{"formula": "RhCdTe", "sg": "F-43m, no. 216", "xc": "SevenNet-l3i5 (machine-learned potential)", "formation enthalpy [eV per atom]": -0.26}
{"formula": "Pd3Ge", "sg": "Fm-3m, no. 225", "xc": "MS2", "calculated band gap [eV]": 0.00}
{"formula": "PbMgBa", "sg": "P4/nmm, no. 129", "xc": "N12", "K0 [GPa]": 27}
{"formula": "hafnium germanate", "sg": "Pmmn, no. 59", "xc": "PET-OMat-S (machine-learned potential)", "remark": "without LO-TO splitting", "highest optical phonon frequency at Γ [cm^-1]": 754}
{"formula": "SnSi2", "sg": "Pmna", "case": "+3% uniaxial strain along [010]", "xc": "DFT (r2SCAN)", "distance from tin to the furthest atom in its first coordination sphere [Å]": 2.847, "average transverse strain [%]": -0.910}
{"formula": "MgHf4InC2", "sg": "P-6m2", "xc": "vdW-DF-cx", "calculated band gap [eV]": 0.00}
{"formula": "VZrPbSrO6", "sg": "F-43m, no. 216", "xc": "PET-OMat-S (machine-learned potential)", "remark": "without LO-TO splitting", "highest optical phonon frequency at Γ [cm^-1]": 801}
{"formula": "C3H3BrN2Se3", "sg": "P21/m, no. 11", "xc": "MACE-MPA-0+D3(BJ) (machine-learned potential)", "remark": "doubtful: it relaxed to a cell whose proportions differ from the given one's by over 8%", "G_VRH [GPa]": 4.93, "E_Hill [GPa]": 13.11, "νH": 0.330}
{"formula": "ordered YSc0.5Al0.5N2", "sg": "C2/m, no. 12", "xc": "DFT (r2SCAN)", "cell volume per atom [A^3/atom]": 12.3}
{"formula": "Pd5Co", "sg": "R32, no. 155", "case": "under biaxial strain of -1% in the (0001) plane", "xc": "DFT (LDA)", "net spin moment [Bohr magnetons per atom]": 0.63}
{"formula": "VNbMgO6", "sg": "Cm, no. 8", "xc": "MVS", "remark": "doubtful", "conduction-band effective mass [m_0]": 2.88}
{"formula": "Cu8Co", "sg": "I4/mmm, no. 139", "xc": "DFT (r2SCAN)", "net spin moment [Bohr magnetons per atom]": 0.20}
{"formula": "Ti3Co7", "sg": "C2/m", "case": "at 5 GPa", "xc": "DFT (r2SCAN)", "distance from titanium to the furthest atom in its first coordination sphere [Å]": 2.808, "volume change [%]": -2.106}
{"formula": "Ca2Pd4AgSb3", "sg": "P-4m2", "xc": "DFT (r2SCAN)", "cell volume per atom [A^3/atom]": 21.9}
{"formula": "TiVO4", "sg": "I41md", "case": "+2% uniaxial strain along [100], other dimensions held", "xc": "MGGAC", "electronic DOS in a window of about ±0.4 eV centered on the Fermi energy [states/eV per atom]": 0.178, "spin polarisation in the vicinity of the Fermi level [%]": 99.93, "max. atomic spin moment ms [μ_B]": 1.158}
{"formula": "InSc2S", "sg": "R-3m, no. 166", "case": "+3% axial strain in the [1-100] direction", "xc": "DFT (r2SCAN)", "average transverse strain [%]": -0.818}
{"formula": "Ga4Fe2Sc", "sg": "I4/mmm, no. 139", "case": "at 8 GPa", "xc": "DFT (r2SCAN)", "electronic DOS in a window of about ±0.2 eV centered on the Fermi energy [states/eV per atom]": 0.395, "spin polarisation in the vicinity of the Fermi level [%]": -22.45, "max. atomic spin moment ms [μ_B]": 2.255}
{"formula": "Fe6GaCd", "sg": "P4/mmm", "xc": "DFT (r2SCAN)", "electronic DOS in a window of about ±0.2 eV centered on the Fermi energy [states/eV per atom]": 0.633, "spin polarisation in the vicinity of the Fermi level [%]": -55.56, "max. atomic spin moment ms [μ_B]": 2.790}
{"formula": "TaPbNO2", "sg": "P4/mmm, no. 123", "xc": "SevenNet-l3i5 (machine-learned potential)", "G_VRH [GPa]": 101.8, "E_Hill [GPa]": 260.7, "c11 [GPa]": 373.1, "c12 [GPa]": 104.6, "c13 [GPa]": 107.1, "c33 [GPa]": 398.6}
{"formula": "Zn6FePtBa2", "sg": "Fm-3m, no. 225", "xc": "DFT-PBEsol", "cell volume per atom [A^3/atom]": 21.8}
{"formula": "SnGaAgSe4", "sg": "Imma, no. 74", "xc": "AM05", "remark": "doubtful: it includes the strain energy of another functional's geometry", "formation enthalpy [eV per atom]": -0.34}
{"formula": "ZrP2O6H2", "sg": "P-3m1, no. 164", "case": "under biaxial strain of +0.8% in the (0001) plane", "xc": "rev-vdW-DF2", "hole conductivity effective mass (directional harmonic mean) [m_0]": 1.911, "E_strained − E_unstrained [meV per atom]": 0.936, "mean in-plane normal stress in the tension-positive convention [GPa]": 1.619}
{"formula": "CoMgO2", "sg": "Pmmm, no. 47", "xc": "hybrid DFT (HSE06)", "net spin moment [Bohr magnetons per atom]": 0.00}
{"formula": "Bi2SnTi6", "sg": "P-62m, no. 189", "xc": "DFT (r2SCAN)", "cell volume per atom [A^3/atom]": 19.8}
{"formula": "carbon tet", "sg": "I-42m, no. 121", "xc": "G0W0+BSE", "Eb^exc of the direct-exciton ground state [eV]": 3.076, "reflectance at 589 nm [%]": 4.926, "index of refraction at 589 nm": 1.571}
{"formula": "MoNb2Se4Te2", "sg": "P3m1, no. 156", "case": "-0.5% axial strain in the [1-100] direction", "xc": "r2SCAN+rVV10", "calculated band gap [eV]": 0.00}
{"formula": "TiSc2N3", "sg": "I4/mmm, no. 139", "xc": "r2SCAN+D3(BJ)", "electronic DOS in a window of about ±0.4 eV centered on the Fermi energy [states/eV per atom]": 0.230}
{"formula": "sulfurous anhydride", "sg": "Fm-3m, no. 225", "xc": "vdW-DF3-opt2", "ΔE relative to Aea2 [meV per atom]": 1397}
{"formula": "CdLiI3", "sg": "C2/m, no. 12", "case": "+1.6% [100] uniaxial strain, lateral dimensions fixed", "xc": "PBEsol+D3", "calculated band gap [eV]": 2.61}
{"formula": "Ga2Au2ScMg2", "sg": "R-3m, no. 166", "xc": "EV93", "electronic DOS in a window of about ±0.2 eV centered on the Fermi energy [states/eV per atom]": 0.345}
{"formula": "Sc2Ba2O5", "sg": "P4/mmm, no. 123", "case": "at 6 GPa", "xc": "HLE16", "conduction-band effective mass [m_0]": 0.90}
{"formula": "Mo5AlTi", "sg": "Fmm2, no. 42", "xc": "DFT (r2SCAN)", "remark": "doubtful: the k-mesh, or the interpolation on it, may be too coarse", "lattice parameter along the a axis [Å]": 3.178, "length of lattice vector b [Å]": 4.467}